rev-vdW-DF2 run on HfNb2CN2(110) surface in I4mm, no. 107, thickness t = 6.7 Å (remark: doubtful: it includes the strain energy of another functional's geometry) finished: surface energy γ = 1.9 J/m2
MACE-MPA-0 (machine-learned potential) run on CoAgAl(110) surface in I4mm, no. 107, thickness t = 8.2 Å finished: surface energy γ = 1.4 J/m2
PET-MAD-S 1.6 (machine-learned potential) run on VB3(11-20) surface in R-3m, no. 166, thickness t = 4.4 Å finished: surface energy γ = 3.1 J/m2
vdW-DF2 run on CrP4 in C2/c, (001) surface, 10.6 Å film (remark: doubtful: it includes the strain energy of another functional's geometry) finished: surface energy γ = 0.4 J/m2
WC run on Na4SnSe4 in P-421c, (001) surface, 7.3 Å film (remark: doubtful: it includes the strain energy of another functional's geometry) finished: surface energy γ = 0.4 J/m2
DFT-LDA run on Ba3O(110) surface in Cmme, no. 67, thickness t = 12.0 Å (remark: doubtful: it includes the strain energy of another functional's geometry) finished: surface energy γ = 0.3 J/m2
EAM (force field) run on AgAl4 in I4/mmm, (101) surface, 8.5 Å film finished: surface energy γ = 1.1 J/m2
r2SCAN meta-GGA run on FrAsSe3(100) surface in P21, no. 4, thickness t = 14.8 Å finished: surface energy γ = 0.3 J/m2
WC run on TlBr in P63/mmc, (11-20) surface, 11.2 Å film (remark: doubtful: it includes the strain energy of another functional's geometry) finished: surface energy γ = 0.1 J/m2
r2SCAN meta-GGA run on BaCaF2 in R-3m, (11-20) surface, 10.9 Å film finished: surface energy γ = 0.5 J/m2
PET-OMat-S (machine-learned potential) run on Sc3FeGa3Sn2(10-10) surface in P-62m, no. 189, thickness t = 18.0 Å finished: surface energy γ = 0.8 J/m2
HSE12s+SOC run on CsBiN(010) surface in C2/m, no. 12, thickness t = 8.1 Å (remark: doubtful: it includes the strain energy of another functional's geometry) finished: surface energy γ = 0.1 J/m2
DFT (PBEsol) run on Ta3Si(110) surface in I-4, no. 82, thickness t = 14.4 Å finished: surface energy γ = 2.6 J/m2
r2SCAN meta-GGA run on La3Ir3Ga2(110) surface in Cmcm, no. 63, thickness t = 7.8 Å finished: surface energy γ = 1.2 J/m2
HSE12 run on Mg2SeTe(11-20) surface in R3m, no. 160, thickness t = 10.9 Å (remark: doubtful: it includes the strain energy of another functional's geometry) finished: surface energy γ = 0.4 J/m2
PET-OMat-S (machine-learned potential) run on UCuBi2(100) surface in P4/nmm, no. 129, thickness t = 9.0 Å (remark: not the ground state) finished: surface energy γ = 0.7 J/m2
HSE06 hybrid DFT run on MoRh2Al in P4/mmm, (110) surface, 6.0 Å film (remark: doubtful: it includes the strain energy of another functional's geometry) finished: surface energy γ = 2.7 J/m2
MEAM (force field) run on Pt3Al2(10-11) surface in P63/mmc, no. 194, thickness t = 8.8 Å finished: surface energy γ = 1.3 J/m2
r2SCAN+D3(BJ) run on Hg2ZnO3(100) surface in Cmc21, no. 36, thickness t = 5.3 Å finished: surface energy γ = 0.7 J/m2
DFT-LDA run on ZrMnPt2(100) surface in I4/mmm, no. 139, thickness t = 12.0 Å (remark: doubtful: it includes the strain energy of another functional's geometry) finished: surface energy γ = 2.4 J/m2
MACE-MPA-0 (machine-learned potential) run on rock-salt SrS(110) surface in Fm-3m, no. 225, thickness t = 10.6 Å finished: surface energy γ = 0.8 J/m2
HSE06 hybrid DFT run on Sr3InAlSi2(010) surface in Imm2, no. 44, thickness t = 11.9 Å (remark: doubtful: it includes the strain energy of another functional's geometry) finished: surface energy γ = 0.8 J/m2
DFT (PBEsol) run on CaBi2O4(010) surface in Fdd2, no. 43, thickness t = 11.9 Å finished: surface energy γ = 0.5 J/m2
PET-MAD-S 1.6 (machine-learned potential) run on Ba2CaF6(010) surface in Immm, no. 71, thickness t = 11.9 Å finished: surface energy γ = 1.3 J/m2
HSE06 hybrid DFT run on LaTlSSe(11-20) surface in R3m, no. 160, thickness t = 10.7 Å finished: surface energy γ = 0.6 J/m2
r2SCAN meta-GGA run on Mn2Fe5Co(11-20) surface in P-6m2, no. 187, thickness t = 6.1 Å (remark: doubtful) finished: surface energy γ = 1.8 J/m2
DFT (PBEsol) run on LaRh2CoGa4(11-20) surface in R-3m, no. 166, thickness t = 10.4 Å finished: surface energy γ = 1.5 J/m2
DFT (PBEsol) run on NbCu2(11-20) surface in P6/mmm, no. 191, thickness t = 8.5 Å finished: surface energy γ = 2.5 J/m2
DFT (PBEsol) run on Cs3Rb2I5(100) surface in C2/m, no. 12, thickness t = 22.9 Å finished: surface energy γ = 0.2 J/m2
DFT-LDA run on Ca2GaAl2(010) surface in C2/m, no. 12, thickness t = 8.9 Å (remark: doubtful: it includes the strain energy of another functional's geometry) finished: surface energy γ = 1.0 J/m2
r2SCAN meta-GGA run on NaCaP(110) surface in F-43m, no. 216, thickness t = 9.5 Å finished: surface energy γ = 0.7 J/m2
HISS run on La2GaN3 in C2/c, (001) surface, 5.9 Å film (remark: doubtful: it includes the strain energy of another functional's geometry) finished: surface energy γ = 1.5 J/m2